First-principles data

Formula  Symmetry  Case  Method  Remark  Result
Ru  P63/mmc  free-standing 0.8 nm diameter [0001] nanowire, 16 atoms per repeat  RPBE on rescaled r2SCAN geometries  -  density of states at the Fermi level 1.50 states/(eV atom)
TiSi2  Fddd  free-standing 0.95 nm diameter [010] nanowire, with a the shortest axis and c the longest, 42 atoms per repeat, as Ti14Si28  RPBE on rescaled r2SCAN geometries  partly reconstructed from the ideal cut  density of states at the Fermi level 0.565 states/(eV atom)
amorphous NbSi2 (a-NbSi2)  -  quenched from the melt  r2SCAN on PBEsol geometries  a learned potential made the glass  density of states at the Fermi level 0.42 states/(eV atom); energy above the P6222 crystal 0.380 eV/atom
Rh-Al compound RhAl  Pm-3m  H atoms randomly occupying interstitial sites, 6.1 for every 100 atomic sites of the perfect crystal  LDA on PBEsol geometries  -  density of states at the Fermi level 0.37 states/(eV atom)
Au  Fm-3m  free-standing 3.1 nm thick (100) film, 15 atomic layers  PBEsol + non-self-consistent spin-orbit coupling on rescaled r2SCAN geometries  -  density of states at the Fermi level 0.296 states/(eV atom)
Co  Fm-3m  freestanding 0.73-nm-diameter nanowire oriented along the [100] direction, 14 atoms per unit cell  r2SCAN on rescaled PBEsol geometries  -  density of states at the Fermi level 0.923 states/(eV atom)
CoSi2  Fm-3m  free-standing 0.85 nm diameter [100] nanowire, 24 atoms per repeat, as Co8Si16  RPBE on rescaled r2SCAN geometries  functionals differ widely on its moments  density of states at the Fermi level 0.469 states/(eV atom)
Ru-Al compound RuAl  Pm-3m  ruthenium atoms randomly occupying aluminum lattice sites, defect-to-lattice-site ratio 11.8:100, corresponding to 24% of the aluminum positions  GGA-PBEsol  run without spin, though such a defect may be magnetic  density of states at the Fermi level 0.80 states/(eV atom)